First-principles data

trigonal Mg₂CdZn₃S₆ (magnesium cadmium zinc sulfide) (space group P3m1)
functional: mTASK
remark: doubtful
hole mass (harmonic mean over directions): 0.671 m_e

cubic BaSr₃O₄ (barium strontium oxide) (space group Pm3̄m), P = 2 GPa
functional: N12-SX
calculated band gap: 3.96 eV

cubic NbRhGe (niobium rhodium germanide) (space group F4̄3m)
functional: MS2
calculated smallest direct gap: 1.175 eV

rhombohedral carbon dioxide (CO₂) (space group R3̄m), P = 3 GPa
functional: HSE06+D3
lattice constant a: 4.998 Å
lattice constant c: 5.139 Å
density: 1.972 g/cm³
mean distance to the nearest neighbour: 1.161 Å
shortest distance from C to its first shell of neighbours: 1.161 Å
longest distance from C to its first shell of neighbours: 1.161 Å
lab value: CO2 (solid, Pa-3) at ambient pressure: density = 1.54 g/cm³ (194.7 K, initial density of shock-experiment sample)

monoclinic aluminium niobate (AlNbO₄) (space group P2/c)
functional: LDA
calculated band gap: 3.17 eV

tetragonal Mg₂ZnO₃ (magnesium zinc oxide) (space group P4/nmm)
functional: AM05
volume: 9.6 Å³ per atom

tetragonal K₂InGaS₄ (potassium indium gallium sulfide) (space group I4̄)
functional: optB88-vdW
remark: doubtful: it includes the strain energy of another functional's geometry
formation energy: -1.13 eV per atom

HfTi3S8 (space group R-3m)
functional: LDA
bulk modulus: 56 GPa